Within DFT (PBEsol), ScHfZn2 (space group P4/mmm) is found to have a volume per atom of 18 A^3/atom.